Simulation summary

Fe2La2Si2B (space group C2/m, monoclinic) by r²SCAN → second-order elastic constant C44 52.3 GPa, second-order elastic constant C55 34.8 GPa, second-order elastic constant C66 45.0 GPa, second-order elastic constant C15 -3.9 GPa, second-order elastic constant C25 0.8 GPa, second-order elastic constant C35 -31.1 GPa
CuNiHf4P2 (space group Pm, monoclinic) by r²SCAN → absolute value of eQV_zz/h at the copper nucleus 17.4 MHz, max. NQR freq. (Cu) 9.80 MHz
K2HfOsO6 (space group Fm-3m) by r²SCAN → formation energy per atom -2.25 eV per atom
YRb3F6 (space group I4/mmm, tetragonal) by r2SCAN shifted to the HSE06 gap → n(0) 1.38, high-frequency dielectric constant ε_∞ 1.90, optical constant n at 589 nm 1.39, Δn(λ → ∞) 0.005, Δn at 589 nm 0.005, Abbe number 89
GaCr3TiSe8 (space group R3m) by r²SCAN → second-order elastic constant C11 107 GPa, second-order elastic constant C12 36.6 GPa, second-order elastic constant C13 30.4 GPa, second-order elastic constant C33 106 GPa, second-order elastic constant C44 28.4 GPa, second-order elastic constant C14 6.6 GPa
Ra3SeS2 (space group P-3m1, trigonal) by r2SCAN+rVV10 → volume 36.9 Å³ per atom
Au3BaSb (space group Cmcm, orthorhombic) by r2SCAN+rVV10 → minimum gold–antimony bond distance d_min 2.63 angstrom, shortest Au–Au bond length 2.78 angstrom, minimum barium–gold bond distance d_min 3.47 angstrom
Pd3Ge (space group Pnma, orthorhombic) by r²SCAN → interband ε_2 averaged over 800–2500 nm 49
orthorhombic EuI2 (space group Pbca, orthorhombic) by HSE06 → theoretical bandgap 3.51 eV
C20H18N4O4 (space group P-1, triclinic) by r2SCAN+rVV10 → E(VB) − E(VB−1) 0.21 eV
ULaO2Cl2 (space group P4mm, tetragonal) by r2SCAN+U → volume 19.2 Å³ per atom
MnHgCs2Cl6 (space group Fm-3m, cubic) by r2SCAN+U+rVV10 → largest local spin moment inside an integration sphere 4.44 Bohr magnetons
BiTl3I4Br2 (space group C2, monoclinic) by r2SCAN+rVV10 → ΔE_hull 56 meV per atom, cohesive energy 2.53 eV per atom, ρ 5.83 g/cm^3, ΔH_f (incl. SOC) -0.604 eV per atom
BeTlCsF4 (space group P2_1/m, monoclinic) by r²SCAN → number of electrons in occupied 2p states per F atom 5.7, DOS-weighted average of E − E_VBM over occupied F 2p states -2.67 eV
Ag3Sc (space group Pm-3n, cubic) by r²SCAN → mean atoms-in-molecules (AIM) charge on Sc 1.59 e, mean atoms-in-molecules (AIM) charge on Ag -0.53 e
ZnCs2Ge2O6 (space group C222_1, orthorhombic) by r2SCAN shifted to the HSE06 gap → energy at which direct absorption first reaches 1 per micrometre 5.00 eV, theoretical optical absorption onset relative to E_g 0.10 eV, energy at which direct absorption first reaches 10 per micrometre 6.00 eV, α_dir(589 nm) 0.00 per μm, ideal PCE at 0.5 μm absorber thickness (direct transitions only) 0.0 %
K3NdY2Se6 (space group C2/m) by r2SCAN+rVV10 shifted to the HSE06 gap → n(0) 2.27, high-frequency dielectric constant ε_∞ 5.16, optical constant n at 589 nm 2.42, Δn(λ → ∞) 0.123, Δn at 589 nm 0.169, Abbe number 11
marcasite-type RuN2 by r²SCAN → density of electronic states at ε_F 0.34 per eV per atom
Mg3Pt2Ga3 (space group Cmcm) by r²SCAN → theoretical band gap including spin-orbit coupling 0.00 eV
Hg2Sb2O7 (space group Fd-3m, cubic) by r²SCAN → bulk elastic modulus 177 GPa
ZnIr2Ta (space group Pmmm, orthorhombic) by r²SCAN → volume-specific absorption cross-section σ_abs/V of a small sphere in H₂O (400–700 nm) 10 μm²/μm³, volume-specific absorption cross-section σ_abs/V of a small sphere in H₂O (700–1350 nm) 5.0 μm²/μm³
Sn2SeI2 (space group R-3m) by r²SCAN → r2SCAN band gap without spin-orbit coupling 0.86 eV
Mo10U5B24 (space group Pmmn, orthorhombic) by r²SCAN → mean atoms-in-molecules (AIM) charge on U 1.51 e, mean atoms-in-molecules (AIM) charge on Mo 0.78 e, mean atoms-in-molecules (AIM) charge on B -0.64 e
BaAs3 (space group P2_1/c, monoclinic) by r2SCAN+rVV10 → E(VB) − E(VB−1) 0.00 eV
BiLiKCl5 (space group C2/c, monoclinic) by r2SCAN+rVV10 → volume 28.7 Å³ per atom
AgSr2Ba (space group Pnma, orthorhombic) by r²SCAN → volume 45.5 Å³ per atom
Sn4Co4La3 (space group C2/m, monoclinic) by r²SCAN → number of electrons in occupied 5s states per Sn atom 1.4, occupied Sn 5s band center relative to the Fermi level -7.67 eV, number of electrons in occupied 5p states per Sn atom 3.1, occupied Sn 5p band center relative to the Fermi level -2.42 eV
ZnNiCoMn (space group F-43m, cubic) by r2SCAN with spin–orbit coupling → spin magnetisation 1.19 T
PtRh9Co2 (space group P4/mmm, tetragonal) by r²SCAN → DOS at the Fermi level (SOC included) 1.13 per eV per atom, E_coh (SOC) 5.13 eV per atom
C24H38N6O4P2PdS4 (space group P-1, triclinic) by r2SCAN+rVV10 shifted to the HSE06 gap → principal index of refraction at λ = 589 nm with vibration direction 49° from c 1.62, refractive index at 589 nm in a direction 31° from the a axis 1.86, principal index of refraction at λ = 589 nm with vibration direction 42° from c 2.03
α-CoSO4 by r2SCAN+U → energy offset ΔE to the next same-spin valence band 0.00 eV
Sn2PtLa (space group P2_1/m, monoclinic) by r²SCAN → minimum platinum–tin bond distance d_min 2.63 angstrom, minimum lanthanum–tin bond distance d_min 3.32 angstrom